crystal	space group	case	functional	remark	result	lab value
BaMgSe2	R-3m	-	HSE06@PBE	-	calculated bandgap 2.65 eV	-
ordered HfSe1.5S0.5	-	2D sheet, uniaxial strain of -1.6% parallel to the shortest primitive vector	PBE0@PBE	-	calculated lowest direct bandgap 1.884 eV	-
AgCuIn2Se4	Aem2	-	DFT (r2SCAN)	doubtful: it includes the strain energy of another functional's geometry	formation enthalpy -0.50 eV per atom	-
δ-AuSn	-	+2% (10-10) biaxial strain	DFT (r2SCAN)	-	unit-cell parameter c 5.712 Å; ρ 11.26 g/cc; mean NN distance 2.867 Å; minimum first-shell distance around Sn 2.878 Å; maximum first-shell bond length around tin 2.889 Å; relative change in the (10-10) interplanar spacing -2.861 %	unstrained AuSn (δ, NiAs type, P63/mmc): density = 11.74 g/cm³; unstrained AuSn (δ, P63/mmc): a = 4.323, c = 5.517 Å